Computed values

Task: estimate the DFT (PBEsol) result for Pt4Ni2CuAgAl8 in Imm2, no. 44 (remark: doubtful: it includes the strain energy of another functional's geometry).
Answer: alloy formation enthalpy from the Amm2 parent compounds Pt2NiCuAl4 and Pt2NiAgAl4 5.692 meV per atom